Task: estimate the LAK on r2SCAN geometries result for an In atom (neighbours O at 2.10, 2.13, 2.14 and 2.19 Å; H at 1.83 Å; nearest metal Zn at 2.99 Å; 1.83 Å from the defect) at an O vacancy holding two H (charge +2; as one H on metal and a hydroxyl; the missing O was bonded to 2 In and 2 Zn; nearest metals In at 1.9 Å, In at 2.1 Å, Zn at 2.4 Å, Zn at 3.1 Å and Ga at 3.6 Å) in amorphous InGaZnO4 with a low mass density of 5.53 g cm⁻³ (remark: such values missed their lab check, which had only other elements; a learned potential made the glass).
Answer: ¹¹⁵In C_Q 102 MHz and electric-field-gradient (EFG) asymmetry η 0.85

Q: What does DFT-PBEsol give for polar orthorhombic HfO2 (space group 29) with cation-site Sc at 12.5% and compensating O vacancies on 3.12% of the O sublattice ((111) thin film under +2% epitaxial strain, equal biaxial, one Hf28Sc4O62 SQS supercell, single-domain, Cartesian 1 along the longest lattice vector of the polar cell, 3 along +P with fluorite as the zero of polarization) (remark: not checked against measurements)?
A: The stress-form piezoelectric constant (e33) is -0.46 C m⁻², the stress-form piezoelectric constant (e31) is -1.28 C m⁻², the stress-form piezoelectric constant (e32) is -0.98 C m⁻², the stress-form piezoelectric constant (e15) is -0.09 C m⁻² and the stress-form piezoelectric constant (e24) is 0.79 C m⁻².

Q: What does ωB97M-V//ωB97X-D3(BJ) give for dissociative ionization of gas-phase AsFBr by electron impact to give AsBr⁺ + F + 2e⁻ (remark: not checked against measurements)?
A: The thermochemical onset at 0 K is 13.03 eV.

Task: estimate the r2SCAN+rVV10 result for the band of the bend of OH bonded to Si (the highest in wavenumber of 4 such; one mode per cell) at the reacting site before the step O-H* + Hf(NEtMe)4 → O-Hf(NEtMe)3* + HNEtMe on amorphous SiO2 with 4.1 OH per nm² (1.5 nm² cell) (remark: such values missed their lab check in r2SCAN+rVV10; one small patch, and a learned potential made the glass).
Answer: ν̃_harm 1142 cm⁻¹ and ν̃_harm with H replaced by ²H 856 cm⁻¹

Q: What does DFT-r2SCAN give for a single In impurity atom in a borosilicate glass of composition four B to 15 Si (q = +1, average of the lowest-energy sites of the cells) (remark: this method missed its lab check; the glass is a bond-switching model)?
A: The distance from In to its nearest neighbor is 2.70 angstrom.

Q: What does HSE06-D3(BJ)//r2SCAN+rVV10 give for the reaction PH3(g) → PH2* + H* (dissociative adsorption) at neighbouring atoms of two dimers in one row (bare Si and bare Si) on otherwise H-covered Si(001)-2×1 (2.36 nm² cell) (remark: not checked against measurements)?
A: The ΔE_ads before reaction (negative if bound) is -1.13 eV and the energy of reaction, from isolated reactants to product is -2.68 eV.

Q: What does harmonic transition-state theory on rev-vdW-DF2 give for the reaction C2H2* → 2 CH* on Rh(111) precovered with 4.0 C per nm² (1.01 nm² cell) (remark: this method missed its lab check on clean surfaces' barriers; the barrier may be far too high, as the top wasn't joined to the reactant; no saddle, as the path falls straight to the products)?
A: The log10 of the rate constant of the forward reaction in s⁻¹ at 200 °C is 5.4, the log10 of the rate constant of the forward reaction in s⁻¹ at 300 °C is 6.7, the log10 of the rate constant of the forward reaction in s⁻¹ at 400 °C is 7.6 and the log10 of the reverse reaction rate per site in s⁻¹ at unit coverages and 300 °C is 4.8.

Q: What does r2SCAN ΔSCF on r2SCAN+rVV10 geometries give for a C atom (bonded to 2 H and 2 C) of gaseous trichloro(propyl)silane (Si(nPr)Cl3) (isolated molecule)?
A: The vacuum-referenced C 1s core-level binding energy calibrated against one experimental peak is 291.01 eV, the C 1s binding energy shift relative to C bonded to 4 H in gas-phase CH4 is 0.17 eV, the C 1s XPS shift due to initial-state effects, relative to C with 4 bonded H neighbors in CH4 vapor is 1.07 eV and the final-state component ΔE_final of the C 1s shift from C bonded to 4 H in CH4 gas is -0.90 eV.